DFT results

- Sr4SbP2 (I-42d), As-for-Sb substitution (As_Sb), sublattice concentration 1/4: r2SCAN density of states within about 0.4 eV of the Fermi energy 0.785 states/eV per atom
- Sc5As4Se (C2/m), Bi-for-As substitution (Bi_As) (site 2 of 2), sublattice concentration 1/12: r²SCAN+SOC density of states within about 0.4 eV of the Fermi energy 0.237 states/eV per atom
- V4CrMn3 (P4/mmm), W-for-Cr substitution (W_Cr), sublattice concentration 1/4: r²SCAN+rVV10 (remark: doubtful: the average over energy may be far from the value at the Fermi level itself, and can even change the other way) density of states within about 0.4 eV of the Fermi energy 0.515 states/eV per atom
- Sn4Ge3C (Cm): LDA density of states within about 0.4 eV of the Fermi energy 0.131 states/eV per atom
- Hf2CrB6 (P-31m), Zr-for-Hf substitution (Zr_Hf), sublattice concentration 1/6: HSE06 density of states within about 0.4 eV of the Fermi energy 0.144 states/eV per atom, degree of spin polarisation around EF 41.70 %, net magnetic moment of the simulation cell (spin only) 7.489 μ_B, maximum local spin moment 2.781 μ_B
- MgSc5Se6 (C2/m), neutral Se self-interstitial (Se_i), calculated in a cell of 36 atoms: PBEsol density of states within about 0.4 eV of the Fermi energy 0.482 states/eV per atom
- La2Au4ZnGa3 (P-4m2), Cd-for-Ga substitution (Cd_Ga) (5-fold site), sublattice concentration 1/12: HSE06 density of states within about 0.4 eV of the Fermi energy 0.455 states/eV per atom
- Sc4Rh2CoZn (R-3m), Ir-for-Rh substitution (Ir_Rh), sublattice concentration 1/8: r²SCAN+rVV10 density of states within about 0.4 eV of the Fermi energy 0.492 states/eV per atom
- RuRh5Ni2 (I4/mmm): r2SCAN density of states within about 0.4 eV of the Fermi energy 1.022 states/eV per atom, degree of spin polarisation around EF -15.82 %, maximum local spin moment 1.248 μ_B
- VNi6Si (P4/mmm), Pt substituting for Ni (next to 8 Ni and 4 Si), 16.7% Pt: r²SCAN+rVV10 (remark: doubtful: the average over energy may be far from the value at the Fermi level itself, and can even change the other way) density of states within about 0.4 eV of the Fermi energy 0.820 states/eV per atom
- MoIr2Co (Cmcm), Rh-for-Co substitution (Rh_Co), sublattice concentration 1/8: HSE06 density of states within about 0.4 eV of the Fermi energy 0.602 states/eV per atom
- Sr3Ir4Ga4 (I-42m): optB88-vdW density of states within about 0.4 eV of the Fermi energy 0.559 states/eV per atom
- BaCaIr2N2 (P-4m2), Sr-for-Ca substitution (Sr_Ca), sublattice concentration 1/4: HSE06 density of states within about 0.4 eV of the Fermi energy 0.206 states/eV per atom
- TaNbC2 (R3m), O-for-C substitution (O_C) (site 2 of 8), doped with 4.17% oxygen: PBEsol density of states within about 0.4 eV of the Fermi energy 0.329 states/eV per atom
- TaVMo6 (P4/mmm), Hf-for-Ta substitution (Hf_Ta), sublattice concentration 1/4: PBEsol density of states within about 0.4 eV of the Fermi energy 0.557 states/eV per atom
- Fe8Al7Pt (Cmmm), middle dopant–dopant configuration: PBEsol density of states within about 0.4 eV of the Fermi energy 1.214 states/eV per atom, degree of spin polarisation around EF -37.86 %, net magnetic moment of the simulation cell (spin only) 7.893 μ_B, maximum local spin moment 0.955 μ_B
- rutile vanadium dioxide, Br-for-O substitution (Br_O), sublattice concentration 1/16: PBEsol density of states within about 0.4 eV of the Fermi energy 0.526 states/eV per atom, degree of spin polarisation around EF 59.71 %, net magnetic moment of the simulation cell (spin only) 6.995 μ_B, maximum local spin moment 1.140 μ_B
- NbSeI (F-43m): r2SCAN density of states within about 0.4 eV of the Fermi energy 0.676 states/eV per atom
- ScAu2Zn (Fm-3m), Nb substituting for Sc, 25% Nb: LDA density of states within about 0.4 eV of the Fermi energy 0.464 states/eV per atom
- ZrNb2N3 (R32): r2SCAN density of states within about 0.4 eV of the Fermi energy 0.331 states/eV per atom
- Ni2ZnSn4 (C2/m): r2SCAN density of states within about 0.4 eV of the Fermi energy 0.357 states/eV per atom
- CaRu6P4 (P-6m2), S substituting for P (9-fold site), 1 in 12: HSE06 density of states within about 0.4 eV of the Fermi energy 0.326 states/eV per atom
- Sc6IrAg5 (Immm), neutral antisite Ir on the Sc sublattice (Ir_Sc) (next to 6 Ag, 2 Ir and 6 Sc), calculated in a cell of 24 atoms: HSE06 density of states within about 0.4 eV of the Fermi energy 0.563 states/eV per atom
- PtNi3Ge2 (P4mm), Ga-for-Ge substitution (Ga_Ge) (next to 5 Ni and 4 Pt), doped with 25% gallium: LDA (VWN) density of states within about 0.4 eV of the Fermi energy 0.354 states/eV per atom
- FePt2Ni (P4/mmm), Ge substituting for Fe, 1 in 8: r2SCAN density of states within about 0.4 eV of the Fermi energy 0.625 states/eV per atom, degree of spin polarisation around EF -57.46 %, net magnetic moment of the simulation cell (spin only) 36.98 μ_B, maximum local spin moment 3.503 μ_B
- Sr2Zn3InAl4 (P-4m2): r2SCAN density of states within about 0.4 eV of the Fermi energy 0.304 states/eV per atom
- AuCu7 (Fm-3m), neutral Au-on-Cu antisite (next to 12 Cu), 32-atom cell: PBEsol (remark: doubtful) density of states within about 0.4 eV of the Fermi energy 0.310 states/eV per atom
- Ti5C3P2 (R-3m), neutral P-on-C antisite (site 2 of 2), 40-atom cell: r2SCAN density of states within about 0.4 eV of the Fermi energy 0.384 states/eV per atom
- Zr7TaC4N4 (Pm), neutral O interstitial (O_i), calculated in a cell of 32 atoms: TM density of states within about 0.4 eV of the Fermi energy 0.286 states/eV per atom
- MgNi4As2 (P42/mnm): PBEsol density of states within about 0.4 eV of the Fermi energy 0.606 states/eV per atom, Hill-averaged shear modulus GH 43.87 GPa, VRH-averaged elastic modulus E 120.2 GPa, c11 179.1 GPa, c12 138.5 GPa, c13 127.9 GPa
- Ba8Pd3Cu (R-3m), neutral vacancy on the Ba sublattice (V_Ba) (next to 3 Pd), calculated in a cell of 24 atoms: PBEsol density of states within about 0.4 eV of the Fermi energy 0.690 states/eV per atom
- Y2HfIr3 (P4/mmm): PBEsol density of states within about 0.4 eV of the Fermi energy 0.525 states/eV per atom